According to r2SCAN+rVV10, La2WTe6O18 (P3c1) has a number of electrons in occupied 5d states per La atom of 1.1, a VBM-referenced center of mass of the occupied La 5d partial DOS of -3.35 eV, a number of electrons in occupied 4f states per La atom of 0.2, a VBM-referenced center of mass of the occupied La 4f partial DOS of -2.35 eV, a number of electrons in occupied 5d states per W atom of 3.1 and a VBM-referenced center of mass of the occupied W 5d partial DOS of -4.23 eV.
According to r2SCAN+U+rVV10, C14H18N2Ni2O14 (P-1) has a number of electrons in occupied 2p states per N atom of 3.6, a VBM-referenced center of mass of the occupied N 2p partial DOS of -5.18 eV, a number of electrons in occupied 1s states per H atom of 0.5, a VBM-referenced center of mass of the occupied H 1s partial DOS of -6.75 eV, a number of electrons in occupied 3d states per Ni atom of 8.2 and a VBM-referenced center of mass of the occupied Ni 3d partial DOS of -2.34 eV.
According to r2SCAN, HfZrCO (R3m) has a number of electrons in occupied 2p states per O atom of 4.9 and an occupied O 2p band centre relative to EF of -6.91 eV.
According to r2SCAN, HfRhCuGa (F-43m) has a number of electrons in occupied 5d states per Hf atom of 3.0, an occupied Hf 5d band centre relative to EF of -2.96 eV, a number of electrons in occupied 4d states per Rh atom of 8.3, an occupied Rh 4d band centre relative to EF of -2.91 eV, a number of electrons in occupied 3d states per Cu atom of 9.7 and an occupied Cu 3d band centre relative to EF of -3.62 eV.
According to r2SCAN, Fe6IrPt5 (Immm) has a number of electrons in occupied 3d states per Fe atom of 6.5, an occupied Fe 3d band centre relative to EF of -3.89 eV, a number of electrons in occupied 5d states per Ir atom of 8.1, an occupied Ir 5d band centre relative to EF of -3.40 eV, a number of electrons in occupied 5d states per Pt atom of 9.0 and an occupied Pt 5d band centre relative to EF of -4.19 eV.
At the r2SCAN level, ZrV2Mn3 (P4/mmm) shows a number of electrons in occupied 4d states per Zr atom of 3.3, an occupied Zr 4d band centre relative to EF of -1.73 eV, a number of electrons in occupied 3d states per V atom of 3.9, an occupied V 3d band centre relative to EF of -1.73 eV, a number of electrons in occupied 3d states per Mn atom of 5.7 and an occupied Mn 3d band centre relative to EF of -2.51 eV.
At the r2SCAN+U level, CaMg2NpO6 (R3) shows a number of electrons in occupied 6d states per Np atom of 1.7, a VBM-referenced center of mass of the occupied Np 6d partial DOS of -3.26 eV, a number of electrons in occupied 5f states per Np atom of 3.5, a VBM-referenced center of mass of the occupied Np 5f partial DOS of -1.23 eV, a number of electrons in occupied 2p states per O atom of 5.0 and a VBM-referenced center of mass of the occupied O 2p partial DOS of -1.86 eV.
According to r2SCAN, Ta4VFe3 (Pmmm) has a number of electrons in occupied 5d states per Ta atom of 4.1, an occupied Ta 5d band centre relative to EF of -2.56 eV, a number of electrons in occupied 3d states per V atom of 4.0, an occupied V 3d band centre relative to EF of -1.40 eV, a number of electrons in occupied 3d states per Fe atom of 6.8 and an occupied Fe 3d band centre relative to EF of -2.18 eV.